Σ = 5 (210) symmetric tilt boundary about [001] in fcc iridium decorated with substitutional thorium, 30-site bicrystal (narrowest width 3.9 Å, GBs 13 Å apart) with one Th per 0.17 nm² of GB, stretched normal to the GB plane at 0 K with the lateral cell vectors frozen, strain defined with respect to the clean GB cell's length | r2SCAN (remark: not fully relaxed) | maximum void radius (center to nearest nucleus) at 24% strain 3.0 Å | maximum lateral displacement between neighbouring atoms at 24% strain 2.1 Å